Within r2SCAN, the (101) surface of Al4C2SeS (I-4) (remark: may be polar) is found to have a surface energy of 1.7 J/m2. Within r2SCAN, the (10-14) surface of ZrTaC2 (R-3m) is found to have a surface energy of 1.7 J/m2. A (011) slab of orthorhombic cerium osmium silicide (Ce₃OsSi) (Fmmm) was studied in r2SCAN, where its surface energy equals 1.1 J/m2. Within r2SCAN, a (011) slab of orthorhombic titanium tin antimonide (TiSnSb) (Fddd) is found to have a surface energy of 0.9 J/m2. The (110) surface of KH (Fm-3m) was studied in r2SCAN, where its surface energy equals 0.3 J/m2. A (010) slab of orthorhombic erbium iron silicide (Er₃Fe₂Si₃) (Cmcm) was studied in r2SCAN, where its surface energy equals 1.2 J/m2. Within r2SCAN+rVV10, the (010) orthorhombic calcium plumbate surface (Pbam) is found to have a surface energy of 1.4 J/m2. The (213) surface of BaTe2 (I4/mcm) was studied in r2SCAN, where its surface energy equals 0.5 J/m2. Within r2SCAN, the (131̄) monoclinic silica surface (C2/m) (remark: may be polar) is found to have a surface energy of 1.4 J/m2. As measured, SiO2 (phase not stated) has a mean surface energy of 0.287 J/m². A (0001) slab of rhombohedral iron cobalt germanide (Fe₂Co₂Ge) (R3̄m) was studied in r2SCAN, where its surface energy equals 2.1 J/m2. Within r2SCAN+D4, the (110) surface of P2Br4 (P-1) is found to have a surface energy of 0.1 J/m2. Within r2SCAN, the (110) surface of RbZnSn3 (Cmcm) is found to have a surface energy of 0.4 J/m2. Within r2SCAN, a (001) slab of tetragonal silver magnesium tin selenide (Ag₂MgSnSe₄) (P4̄2m) (remark: may be polar) is found to have a surface energy of 0.9 J/m2. Within r2SCAN, the (011̄2) rhombohedral aluminum monoxycarbide surface (R3̄m) is found to have a surface energy of 1.6 J/m2. Within r2SCAN, the (320) cubic silver hexafluorophosphate surface (Fm3̄m) (remark: perhaps lowered by a distortion) is found to have a surface energy of 0.2 J/m2. Within r2SCAN, the (110) surface of CuZn2GaTe4 (I-42m) is found to have a surface energy of 0.3 J/m2.